Calculated properties

indium gallium zinc oxide InGaZnO<sub>4</sub> in P2/m, pair made of hafnium incorporated on the indium sublattice and hafnium incorporated on the indium sublattice, Ga and Zn ordered in rows, charge +2, on the In site with 6 O at 2.17 to 2.23 Å, atom: O with 1 Zn at 2.08 Å, 2 Hf at 2.09 to 2.18 Å and 1 In at 2.19 Å, 2.1 Å from the defect / HSE06 ΔSCF on r2SCAN geometries (remark: such values missed their lab check) / ΔE<sub>B</sub>(O 1s) relative to the same site in the perfect lattice: 0.72 eV / O 1s core-level shift with respect to the site-averaged pristine bulk value: 0.48 eV
α-cristobalite SiO<sub>2</sub>(101) surface with 4.9 single silanol groups per nm², O atom (in C13H17HfO4; bonded to 2 O) of the adsorbed product of the step O-Hf(MeCp)2(OMe)* + O3 → O-Hf(MeCp)(OMe)(MeCpO3)* (earlier: Hf(MeCp)2Me(OMe) binds at O-H and loses Me as CH4), surface coverage 0.61 nm⁻² / HSE06 ΔSCF on r2SCAN+rVV10 geometries (remark: not checked against measurements; the product may have lower forms; less sure, as electrons probably drifted into a level that the hole pulls down) / core-level O 1s binding-energy shift (relative to O bonded to 2 O in gaseous O3): -7.16 eV
monoclinic HfO<sub>2</sub>, arsenic incorporated on the hafnium sublattice, charge -1, atom: O with 3 Hf at 2.08 to 2.13 Å and 1 As at 2.60 Å, 2.6 Å from the defect / r2SCAN ΔSCF (remark: such values missed their lab check) / ΔE<sub>B</sub>(O 1s) relative to the same site in the perfect lattice: -0.90 eV / O 1s core-level shift with respect to the site-averaged pristine bulk value: -0.66 eV / initial-state O 1s binding-energy shift with respect to the corresponding site in the pristine crystal: -0.78 eV / ΔE<sub>B</sub>(O 1s) due to final-state effects (vs. the same site in the pristine host): -0.12 eV